r²SCAN run on an O vacancy near the interface of Al2O3 on In0.5Ga0.5As(110), 2.5 Å into the amorphous Al2O3 from interface 2, the lower (110) face of In0.5Ga0.5As against Al2O3, at a site bonded to 3 Al (remark: one site in one model; shallow levels aren't counted) finished: charge state stable throughout the band gap of In₀.₅Ga₀.₅As = 0.00 e